First-principles data

Task: estimate the HSE06 result for the (010) surface plane of AgMgInSe3 (Cm, no. 8) (AgMgInSe3 termination above AgMgInSe3, from the bulk band edges).
Answer: ionization energy 5.83 eV

Task: estimate the r²SCAN result for a substitutional C impurity at the O site (CO) in hexagonal La2O3 (P-3m1, no. 164) (remark: the host may rearrange around C_O(+6); C_O(+6) may not be converged; the host may rearrange around C_O(+4)).
Answer: (4+/6+) thermodynamic transition level above the valence band edge 1.47 eV

Task: estimate the r²SCAN result for the (11-20) surface plane of Mg3ReH7 (P63/mmc, no. 194) (half a plane of H termination above Mg3ReH3).
Answer: offset of occupied surface levels above the VB edge 0.47 eV and half the trace of the surface stress tensor (tensile positive) 0.4 N/m

Task: estimate the r²SCAN result for the (110) surface of CaPd3V4O12 (Im-3) (ending in 2 O over O).
Answer: electron work function 5.18 eV

Q: What does r2SCAN+rVV10 with HSE06 band edges give for a vacant S site (VS) in LaInGeS4 (P21, no. 4) (2a (0.41, 0.52, 0.64), allowed μ_i giving the lowest defect ΔH_f) (remark: further charges may be stable)?
A: The energy of defect formation with the Fermi level at the gap centre is 1.06 eV.

Task: estimate the r2SCAN with HSE06 band edges result for a substitutional Ga impurity at the Be site (GaBe) in wurtzite BeTe (P63mc, no. 186).
Answer: PL FWHM (300 K, hole capture, initial charge 0) 0.27 eV

Task: estimate the r²SCAN result for the Cl–Ga complex (ClO–GaAl) in α-Al2O3.
Answer: E_b (Cl_O• + Ga_Al× -> (Cl_O-Ga_Al)•, positive means attraction) 0.16 eV

Q: What does r²SCAN give for the (111) surface plane of CsCN7 (P212121, no. 19) (half a plane of N termination above half a plane of N, CN (out of CN2), CsN (out of CsN2) and 2 N, from the bulk band edges)?
A: The ionization energy is 6.23 eV.

Task: estimate the r²SCAN result for K migration by the interstitial mechanism in Si (Fd-3m) (diamond-cubic, charge +1).
Answer: three-dimensional migration energy 1.45 eV

Task: estimate the r2SCAN with HSE06 band edges result for In on Si's site in Fe3Al2Si3 (P-1) (site 2i at 0.46 0.59 0.65) (remark: further charges may be stable).
Answer: (2-/1-) thermodynamic transition level above the valence band edge 0.61 eV and (2-/1-) thermodynamic transition level below the conduction band edge 0.39 eV

Task: estimate the r²SCAN result for Mg on Si's site next to a vacancy of O in alpha-quartz SiO2 (P3221) (remark: the host may rearrange around Mg_Si–v_O(+2); a lower state of Mg_Si–v_O(+2) may be missing; Mg_Si–v_O(+2) may not be converged; the host may rearrange around Mg_Si(0)).
Answer: E_b (Mg_Si× + Va_O•• -> (Mg_Si-Va_O)••, positive means attraction) 2.50 eV

Q: What does r2SCAN+rVV10 with HSE06 band edges give for Mg on Al's site in Ga2AlSb3 (I-4m2)?
A: The (1-/0) thermodynamic transition level above the valence band edge is 0.02 eV and the (1-/0) thermodynamic transition level below the conduction band edge is 1.16 eV.

Q: What does r²SCAN give for La at infinite dilution in BaAu2 (P6/mmm, no. 191) (remark: it replaces Ba)?
A: The ΔH_soln (at solute saturation) is 0.43 eV and the ΔV on adding the solute is -10.7 Å³ per solute atom.

Task: estimate the r2SCAN+rVV10 with HSE06 band edges result for As on Al's site in InAl2As3 (Cc) (site 4a at 0.0 0.42 1).
Answer: (1+/2+) thermodynamic transition level above the valence band edge 0.60 eV, (1+/2+) thermodynamic transition level below the conduction band edge 1.44 eV, (0/1+) thermodynamic transition level above the valence band edge 1.04 eV, (0/1+) thermodynamic transition level below the conduction band edge 0.99 eV, (1-/0) thermodynamic transition level above the valence band edge 1.93 eV and (1-/0) thermodynamic transition level below the conduction band edge 0.10 eV

Task: estimate the HSE06 result for the (10-11) surface plane of Mn4B2S6O25 (P-3, no. 147) (O (out of MnO3) termination above half a plane of O, S, MnO2 (out of MnO3) and O, from the bulk band edges).
Answer: ionization energy 8.83 eV

Q: What does r2SCAN+rVV10 with HSE06 band edges give for a vacant C site (VC) in C14H6K2O18Tb2 (P-1, no. 2) (2i site, fractional coordinates 0.47, 0.66, 0.96, in equilibrium with the competing phases the host would decompose into) (remark: further charges may be stable)?
A: The energy of defect formation with the Fermi level at the gap centre is 1.54 eV.

Q: What does r2SCAN+rVV10 give for NiCoS4 (C2/m, no. 12)?
A: The Φ_monolayer is 6.20 eV, the net magnetic moment of the monolayer is 0.36 μB per formula unit, the single-layer thickness (outermost atoms, center to center) is 2.51 Å, the interlayer distance in the bulk crystal is 4.70 Å and the closest interlayer contact distance is 3.09 Å.

Q: What does HSE06 give for a H interstitial (H_i) in powellite (CaMoO4)?
A: The ZPL (h⁺ capture at q = 0) is 3.71 eV, the reorganization energy for hole capture by the q = 0 defect is 1.07 eV, the average phonon energy for hole capture in charge state 0 is 80 meV, the lower bound to the Huang-Rhys S factor for hole capture at a centre in charge state 0 is 13.4, the ΔE_b (classical, nonradiative hole capture, q = 0) is 1.62 eV and the vertical emission energy for radiative hole capture by the 0 state is 2.64 eV.

Q: What does r2SCAN+rVV10 give for the (010) surface plane of Rb2SnAs2 (Ibam, no. 72) (Rb termination above As, from the bulk band edges)?
A: The EA is 1.73 eV.

Q: What does HSE06 give for a substitutional C impurity at the O site (CO) in CaAg2O4 (I41/a, no. 88) (remark: further charges may be stable)?
A: The (0/1+) thermodynamic transition level above the valence band edge is 1.57 eV and the (0/1+) thermodynamic transition level below the conduction band edge is 0.91 eV.

Task: estimate the r²SCAN result for the (010) surface plane of Ca5As4P4 (C2/m, no. 12) (Ca termination above CaAs2, from the bulk band edges).
Answer: ionization energy 3.80 eV

Task: estimate the r²SCAN result for the (110) surface plane of Co3FeS4 (P-43m, no. 215) (half a plane of Co2S2 termination above CoFeS2).
Answer: half the trace of the surface stress tensor (tensile positive) -0.4 N/m

Q: What does HSE06 give for the (100) surface plane of AgV3O8 (P21/m, no. 11) (O termination above V, from the bulk band edges)?
A: The ionization energy is 7.33 eV.

Task: estimate the r²SCAN result for the O–N complex (O_N–N_i) in wurtzite GaN (remark: O_N–N_i(-2) has rearranged away from the named sites).
Answer: metastable (2-/1-) thermodynamic transition level above the valence band edge 1.54 eV

Task: estimate the r²SCAN result for a small electron polaron in Ag2Zr(SeO3)2F2 (Cmce, no. 64).
Answer: polaron stabilization energy 0.20 eV, depth of the level below the bottom of the conduction band 1.07 eV and energy cost of the lattice distortion 0.87 eV

Task: estimate the r²SCAN result for the (10-1) surface plane of ordered Mg0.25Zn0.75O (Cm, no. 8) (MgZnO2 termination above Zn2O2, from the bulk band edges).
Answer: ionization energy 5.69 eV

Task: estimate the r2SCAN+rVV10 result for the (110) surface of Sr5As4 (Cmce) (ending in half a plane of Sr over Sr and As).
Answer: change in distance of the outermost Sr atoms from the slab midplane on relaxation 0.03 Å

Q: What does r²SCAN give for Al on Zr's site next to N on O's site in monoclinic ZrO2 (P21/c) (remark: the host may rearrange around N_O(+3))?
A: The E_b (Al_Zr′ + N_O••• -> (Al_Zr-N_O)••, positive means attraction) is 2.64 eV.

Task: estimate the r²SCAN result for the (001) surface plane of Nb4CoP (P4/mcc, no. 124) (CoP termination above 4 Nb).
Answer: electron work function 4.24 eV

Q: What does r²SCAN give for the (110) surface plane of Heusler Cu2ZrIn (Cu2ZrIn termination above Cu2ZrIn)?
A: The half the trace of the surface stress tensor (tensile positive) is 2.3 N/m.

Task: estimate the r2SCAN+rVV10 result for BaSr3Ir (Pmn21, no. 31).
Answer: ΔH_f -0.14 eV/atom

Task: estimate the r2SCAN+rVV10 result for the (010) surface plane of AgCrP2S6 (P2/c, no. 13) (Ag termination above 2 S).
Answer: change in distance of the outermost Ag atoms from the slab midplane on relaxation -0.51 Å